Q: What does PBEsol on HSE06 geometries give for the N-Y pair ($\mathrm{N_{O}}$–$\mathrm{Y_{Zr}}$) in m-ZrO$_{2}$ (charge +3, spin 1/2, on the O site with 3 Zr at a mean 2.09 Å, about C1 symmetry, nucleus: Zr with 7 O at 2.02 to 2.31 Å and 1 N at 2.62 Å, 2.62 Å from the atom with the most spin) (remark: the isotropic part is numerically unsure by about 3 MHz; the isotropic part lacks core polarization)?
A: The isotropic ⁹¹Zr HFCC is -13.4 MHz.